| Crystal | Case | Theory | Remark | Defect transition energy (+1/0) measured upward from the top of the β-Ga$_2$O$_3$ valence band [eV] |
|---|---|---|---|---|
| O vacancy near the amorphous SiO$_2$/β-Ga$_2$O$_3$(-201) interface | 3.7 Å into the β-Ga$_2$O$_3$ layer from interface 1, site with 3 gallium neighbours | TASK | one site in one model; a metastable level in HSE06; not converged with the cell's size; the same calculation in HSE06 missed its lab check | 1.56 |